Simulation summary

According to r2SCAN+D3(BJ), WZrMo2S8 (tungsten zirconium molybdenum sulfide) (P-6m2, no. 187) has a computed bandgap of 0.00 eV.
At the HSE06+D3 level, tetragonal CHN (I4mm, no. 107) (at p = 4.5 GPa) shows a computed bandgap of 7.58 eV.
At the HSE06 level, intermetallic PtAl3 (R-3m, no. 166) shows a computed bandgap of 0.00 eV.
At the HSEsol level, ordered GaTe0.5S0.5 (P-3m1, no. 164) shows a computed bandgap of 1.45 eV.
According to HSE06, stannite Cu2HgSiTe4 has a computed bandgap of 0.87 eV.
According to PBEsol, SbAlPAs (Cc, no. 9) (with the lattice vectors of TlAlPAs) has a computed bandgap of 0.00 eV.
At the r2SCAN+SOC level, CoAl2 (Cmcm) shows a computed bandgap of 0.00 eV.
According to DD-r2SCANH+SOC, BeCd2Te3 (beryllium cadmium telluride) (P3m1, no. 156) (+1.2% biaxial strain parallel to (0001)) has a computed bandgap of 1.97 eV.
According to HSE06, In3Al2P3As2 (Imm2, no. 44) has a computed bandgap of 1.80 eV.
At the HSE06 level, intermetallic NiPt2Fe (P4/mmm, no. 123) shows a computed bandgap of 0.00 eV.
According to HSE06, BaAgSn3 (I4mm) (on the lattice of BaCuSn3) has a computed bandgap of 0.00 eV.
At the rev-vdW-DF2 level, ordered Hf0.5Zr1.5Cu (P4mm, no. 99) shows a computed bandgap of 0.00 eV.